| Compound | Symmetry | Case | Theory | Remark | Result |
|---|---|---|---|---|---|
| Ta4N5 | I4/m | interstitial B diffusion | DFT-r2SCAN | not checked against measurements; the barrier for three-dimensional diffusion is at rougher settings; one hop wasn't confirmed by a DFT saddle, so a barrier may be higher; a lower path may have been missed | 3D migration energy barrier Em without zero-point correction 3.47 eV; activation barrier for 3D migration including zero-point vibrational energy 3.43 eV |
| Ta | Im-3m | P migration by the interstitial mechanism | r2SCAN+rVV10 on rescaled r2SCAN geometries | not checked against measurements | 3D migration energy barrier Em without zero-point correction 0.96 eV; migration energy Em for three-dimensional diffusion including r2SCAN ZPE 0.94 eV |
| IrO2 | P42/mnm | interstitial S diffusion, at the energy minimum S displaces one O atom and sits on its lattice site | RPBE on rescaled r2SCAN geometries | not checked against measurements | 3D migration energy barrier Em without zero-point correction 1.93 eV; migration energy Em for three-dimensional diffusion including r2SCAN ZPE 1.91 eV |